Calculated properties

CH2C(O)CHC(CH2)O* → CH2C(O)CHC(CH)O* + H* on Ru(10-11) by rev-vdW-DF2 (remark: not checked against measurements) → ΔEr (each adsorbed species calculated separately) 0.13 eV
SiH2Cl* → SiHCl* + H* on Mo(110) by r2SCAN+rVV10//rev-vdW-DF2 (remark: not checked against measurements) → ΔEr (each adsorbed species calculated separately) -0.46 eV